Calculated properties

Calculations on Cd1 Cs1 O4 Rb1 Zr1 (I4̄) with r2SCAN yield a highest Γ-point phonon frequency of the simulation cell of 741.0 cm⁻¹. Calculations on Ag1 Cd1 Cu1 Ge1 Se4 (I4̄) with r2SCAN+rVV10 yield a cell volume per atom of 24.3 Å³/atom.